Simulation summary

the study of a defect (r2SCAN+rVV10, against HSE06's band edges, with one trapped carrier's self-interaction removed) predicts that K vacancy in K3OI (Pm-3m) has a defect formation energy (DFE) with EF at the center of the band gap, under defect-favoring growth conditions of 0.62 eV. the study of a defect (r2SCAN, against HSE06's band edges) gives the Se_i defect in indium(III) antimonide-I a defect formation energy (DFE) with EF at the center of the band gap, under defect-favoring growth conditions of 1.55 eV and a formation energy of the interstitial with the Fermi level at midgap, referenced to the pure element of 0.68 eV. the study of a defect (r2SCAN, against HSE06's band edges) gives the Sn_In defect in barium indate (Ima2, No. 46) a defect formation energy (DFE) with EF at the center of the band gap, under defect-favoring growth conditions of -0.27 eV. the study of a defect (r2SCAN+rVV10, against HSE06's band edges) predicts that the Li_Cd defect in Cd3Hg2SeS4 (I-4m2, No. 119) has a defect formation energy (DFE) with EF at the center of the band gap, under defect-favoring growth conditions of 0.37 eV and a mid-gap defect formation energy minimised over sites and allowed chemical potentials of 0.37 eV. the study of a defect (r2SCAN+rVV10, against HSE06's band edges) predicts that interstitial Be in In7GaP8 (F-43m) has a defect formation energy (DFE) with EF at the center of the band gap, under defect-favoring growth conditions of 1.59 eV and a formation energy of the interstitial with the Fermi level at midgap, referenced to the pure element of 1.51 eV. the study of a defect (r2SCAN, against HSE06's band edges, with one trapped carrier's self-interaction removed) gives the As_Mo defect in orthorhombic yttrium molybdate (Pbcn, No. 60) a defect formation energy (DFE) with EF at the center of the band gap, under defect-favoring growth conditions of 1.82 eV. the study of a defect (r2SCAN+rVV10, against HSE06's band edges) gives As on Se's site in HgCd2Se3 (Cc) a defect formation energy (DFE) with EF at the center of the band gap, under defect-favoring growth conditions of 1.21 eV. the study of a defect (r2SCAN+rVV10, against HSE06's band edges) predicts that interstitial Ag in Sr4Bi2O (I4mm) has a defect formation energy (DFE) with EF at the center of the band gap, under defect-favoring growth conditions of 0.71 eV and a formation energy of the interstitial with the Fermi level at midgap, referenced to the pure element of 0.71 eV. the study of a defect (r2SCAN, against HSE06's band edges) gives the Li_i defect in HgCu2SiTeS3 (Cm, No. 8) a defect formation energy (DFE) with EF at the center of the band gap, under defect-favoring growth conditions of 0.82 eV and a formation energy of the interstitial with the Fermi level at midgap, referenced to the pure element of -1.16 eV. the study of a defect (r2SCAN+rVV10, against HSE06's band edges) predicts that interstitial Ni in ReTe2 (P-1) has a defect formation energy (DFE) with EF at the center of the band gap, under defect-favoring growth conditions of 1.35 eV and a formation energy of the interstitial with the Fermi level at midgap, referenced to the pure element of 0.86 eV. the study of a defect (r2SCAN, against HSE06's band edges) gives the As_Se defect in Al4C2SeS (I-4, No. 82) a defect formation energy (DFE) with EF at the center of the band gap, under defect-favoring growth conditions of 1.56 eV. the study of a defect (r2SCAN, against HSE06's band edges) predicts that the S_i defect in HgCu2SiTe2S2 (C2, No. 5) has a defect formation energy (DFE) with EF at the center of the band gap, under defect-favoring growth conditions of 2.05 eV and a formation energy of the interstitial with the Fermi level at midgap, referenced to the pure element of 1.05 eV. the study of a defect (r2SCAN+rVV10, against HSE06's band edges) predicts that the Tl_Sn defect in SnGeTe2 (Pm, No. 6) has a defect formation energy (DFE) with EF at the center of the band gap, under defect-favoring growth conditions of -0.19 eV and a mid-gap defect formation energy minimised over sites and allowed chemical potentials of -0.19 eV. the study of a defect (r2SCAN, against HSE06's band edges, with one trapped carrier's self-interaction removed) predicts that the Mg_Ge defect in zinc metagermanate (Pnma, No. 62) has a defect formation energy (DFE) with EF at the center of the band gap, under defect-favoring growth conditions of 1.66 eV. the study of a defect (r2SCAN, against HSE06's band edges) predicts that the Ni_i defect in Al2Cu2Se3S (C2, No. 5) has a defect formation energy (DFE) with EF at the center of the band gap, under defect-favoring growth conditions of 1.76 eV and a formation energy of the interstitial with the Fermi level at midgap, referenced to the pure element of 1.67 eV. the study of a defect (r2SCAN, against HSE06's band edges) gives the Al_Be defect in BeCd3S4 (I-42m, No. 121) a defect formation energy (DFE) with EF at the center of the band gap, under defect-favoring growth conditions of -0.84 eV and a mid-gap defect formation energy minimised over sites and allowed chemical potentials of -0.84 eV. the study of a defect (r2SCAN, against HSE06's band edges) gives Bi on Se's site in wurtzite ZnSe (P63mc) a defect formation energy (DFE) with EF at the center of the band gap, under defect-favoring growth conditions of 1.68 eV. the study of a defect (r2SCAN, against HSE06's band edges) gives the Cl_i defect in cubic strontium titanium oxide (Pm-3m, No. 221) a defect formation energy (DFE) with EF at the center of the band gap, under defect-favoring growth conditions of 5.74 eV and a formation energy of the interstitial with the Fermi level at midgap, referenced to the pure element of 4.54 eV. the study of a defect (r2SCAN, against HSE06's band edges) predicts that the Cl_i defect in chalcopyrite SnBeP2 has a defect formation energy (DFE) with EF at the center of the band gap, under defect-favoring growth conditions of 3.68 eV and a formation energy of the interstitial with the Fermi level at midgap, referenced to the pure element of 1.69 eV. the study of a defect (r2SCAN, against HSE06's band edges) predicts that the Cu_i defect in wurtzite gallium(III) nitride (P6_3mc, No. 186) has a defect formation energy (DFE) with EF at the center of the band gap, under defect-favoring growth conditions of 4.14 eV and an E_f(Cu_i) at EF = E_VBM + Eg/2 with μ_Cu at its elemental value of 4.09 eV. the study of a defect (r2SCAN+rVV10, against HSE06's band edges) predicts that the As_i defect in ZnCd7Te8 (F-43m, No. 216) has a defect formation energy (DFE) with EF at the center of the band gap, under defect-favoring growth conditions of 2.13 eV and a formation energy of the interstitial with the Fermi level at midgap, referenced to the pure element of 2.13 eV. the study of a defect (r2SCAN+rVV10, against HSE06's band edges) gives the H_i defect in TbSb3Te6 (P2_1/m, No. 11) a defect formation energy (DFE) with EF at the center of the band gap, under defect-favoring growth conditions of 1.71 eV and a formation energy of interstitial H⁺ with the Fermi level at the valence band maximum of 1.42 eV. the study of a defect (r2SCAN+rVV10, against HSE06's band edges) gives the H_i defect in SrMgC2O6 (R-3, No. 148) a defect formation energy (DFE) with EF at the center of the band gap, under defect-favoring growth conditions of 1.64 eV. the study of a defect (r2SCAN+rVV10, against HSE06's band edges) gives the Mn_In defect in Al2InAs3 (Cc, No. 9) a defect formation energy (DFE) with EF at the center of the band gap, under defect-favoring growth conditions of 0.48 eV and a mid-gap defect formation energy minimised over sites and allowed chemical potentials of 0.48 eV.